DFT-r2SCAN predicts that Bi2HgIrO8 (Cmmm) has a formation energy of -0.79 eV/atom.
DFT-r2SCAN predicts that V2Co3Ni (Cmmm) has a formation energy of -0.05 eV/atom.